First-principles data

Calculations on the Co-doped Σ3 (111)[1-10] coherent twin grain boundary of fcc Ir (replacing Ir, 1.3 solute atoms per nm²) with r2SCAN yield a minimum Co-Ir distance of 2.70 Å, a Bader charge qB of the Co impurity of 0.60 e, an expansion normal to the boundary relative to the clean boundary of -0.02 Å and a local magnetic moment on the Co solute of 2.04 Bohr magnetons.